| Compound | Symmetry | System | Theory | Result |
|---|---|---|---|---|
| Ag5PSe4Br2 | Amm2 | - | r2SCAN + SOC | valence spin splitting 7 meV; conduction spin splitting 0.00 meV; conduction spin splitting coefficient α 0.10 eV Å |
| ZrFe4Ga | F-43m, cubic | - | r2SCAN | magnetisation 1.13 T; spin polarisation at Fermi level -35 % |
| YRhIn4Ga | P4/mmm, tetragonal | - | r2SCAN | states at the Fermi level 0.32 per eV per atom |
| Rb2CuIrCl6 | P-3m1, trigonal | - | r2SCAN+rVV10 | cohesive energy with spin-orbit coupling 3.41 eV/atom |
| CeMn2Ge2 | I4/mmm, tetragonal | - | r2SCAN | energy of formation -0.60 eV per atom |
| cobalt | P6/mmm, hexagonal | - | r2SCAN | states at the Fermi level per eV per atom of its element (Co 3d) 0.65 |
| Ba3AlSn2O9 | P-3m1 | - | r2SCAN | interband ε2 (0.5 eV) 4.7; interband ε2 (0.75 eV) 1.8; interband ε2 (1 eV) 0.66; interband ε2 (1.25 eV) 1.3; interband ε2 (1.5 eV) 0.96; interband ε2 (2 eV) 0.11 |
| Sc2MnPt3Si4 | P-4m2, tetragonal | - | r2SCAN | net moment 0.00 μB per atom |
| Sr2CuAsN | P21/m | - | r2SCAN | resistivity times mean free path along worst axis 353 ×10⁻¹⁶ Ω m² |
| NbWSi | Pnma, orthorhombic | - | r2SCAN | interband ε2 (0.5 eV) 98; interband ε2 (0.75 eV) 61; interband ε2 (1 eV) 40; interband ε2 (1.25 eV) 26; interband ε2 (1.5 eV) 24; interband ε2 (2 eV) 22 |
| Zn2InAs2 | P-3m1, trigonal | - | r2SCAN | volume 20.8 Å³ per atom |
| La2Fe9Al | Cmmm, orthorhombic | - | r2SCAN | energy of formation 0.05 eV per atom |
| KLiZrSe3 | P21/m, monoclinic | - | r2SCAN + SOC | valence spin splitting 0.00 meV; valence spin splitting coefficient α 0.00 eV Å; conduction spin splitting 0.00 meV; conduction spin splitting coefficient α 0.00 eV Å |
| Mg4Se3S | R3m | - | r2SCAN+rVV10 | bulk modulus 53 GPa |
| Ni5AlP2 | Immm, orthorhombic | - | r2SCAN | colour CIELAB (L*) 78; colour CIELAB (a*) 1; colour CIELAB (b*) 10; colour CIELAB (C*) 10 |
| Ti6MnSb2 | P-62m, hexagonal | - | r2SCAN | mean spins with what they induce (Mn) 2.53 μB |
| Nb4ZnGaC2 | P-6m2 | - | r2SCAN | volume 14.5 Å³ per atom |
| MgCo6Ge6 | Immm, orthorhombic | - | r2SCAN | absorption of a small sphere in water (400 to 700 nm) 13 μm²/μm³; absorption of a small sphere in water (700 to 1350 nm) 4.7 μm²/μm³ |
| C10H8N2O2S | P-1, triclinic | - | r2SCAN+rVV10 | hole mass (at 4° from a) 2.9 m_e; hole mass (at 6° from b) 18 m_e; hole mass (at 4° from the normal to the ab plane) 46 m_e |
| Sc2IrGa2 | P4/mbm, tetragonal | - | r2SCAN | plasma frequency 3.85 eV; rms Fermi velocity 4.55 ×10⁵ m/s; resistivity times mean free path 15.5 ×10⁻¹⁶ Ω m²; lowest plasma frequency 2.23 eV; highest plasma frequency 5.87 eV; resistivity times mean free path along best axis 6.84 ×10⁻¹⁶ Ω m² |
| Hg3TeS2 | Cc, monoclinic | - | r2SCAN+rVV10 | bulk modulus 54 GPa |
| MgNi6Sn6 | P6/mmm, hexagonal | - | r2SCAN | nearest neighbours (Ni–Sn) 2.62 Å; nearest neighbours (Mg–Sn) 2.81 Å |
| Sc3IrO | Pm-3m, cubic | Mössbauer hyperfine parameters of 193Ir | r2SCAN | isomer shift against Ir metal (Ir) 1.16 mm/s; quadrupole splitting (Ir) 0.00 mm/s |
| Y2Mn3Ge4 | Cmce, orthorhombic | - | r2SCAN | electrons per atom (filled shells, Ge 4p) 3.2; band centre from the Fermi level (filled shells, Ge 4p) -2.95 eV |